First-principles data

1. InGaSnTe in Cc: HSE06 calculated least direct gap 0.46 eV
2. Sr2MnSbO6 in I4/m: r2SCAN+U calculated least direct gap 1.52 eV
3. InGaAsP in R3m: HSE06 calculated least direct gap 1.12 eV, calculated band gap with spin-orbit coupling 1.04 eV
4. CdBeS2 in I-42d: HSE06 calculated least direct gap 3.53 eV
5. Ca2Ge3O8 in R-3m: HSE06 calculated least direct gap 4.99 eV, density 4.67 g/cm³, energy above competing phases 64 meV/atom
6. Ba3AlSb3 in Cmce: HSE06 calculated least direct gap 1.00 eV, calculated band gap with spin-orbit coupling 0.83 eV
7. IrAsSe in P213: HSE06 calculated least direct gap 2.55 eV
8. AgCdAlTe3 in Cm: HSE06 calculated least direct gap 1.30 eV, calculated band gap with spin-orbit coupling 1.17 eV
9. stannite Ag2ZnSiSe4 in I-42m: HSE06 calculated least direct gap 1.51 eV, calculated band gap with spin-orbit coupling 1.43 eV
10. La3YO6 in Ia-3: HSE06 calculated least direct gap 4.78 eV
11. α-NaFeO2-type SrHfN2 in R-3m: HSE06 calculated least direct gap 1.86 eV, calculated band gap with spin-orbit coupling 1.13 eV
12. thortveitite-type Mg2As2O7: HSE06 calculated least direct gap 5.58 eV, calculated band gap with spin-orbit coupling 5.58 eV, density 3.96 g/cm³, energy above competing phases -4 meV/atom [lab value: density = 3.982 g/cm³ (thortveitite type, directly measured density)]
13. K3SbSe4 in I-43m: HSE06 calculated least direct gap 2.39 eV
14. CdZn4O5 in I-4m2: HSE06 calculated least direct gap 1.90 eV, density 5.93 g/cm³, energy above competing phases 30 meV/atom
15. K2Sn(OH)6 in R-3: HSE06 calculated least direct gap 5.71 eV, calculated band gap with spin-orbit coupling 5.70 eV, density 3.09 g/cm³, energy above competing phases -33 meV/atom [lab value: density = 3.2 g/cm³ (trigonal)]
16. CuPS in Pnma: HSE06 calculated least direct gap 0.73 eV, density 3.98 g/cm³, energy above competing phases 20 meV/atom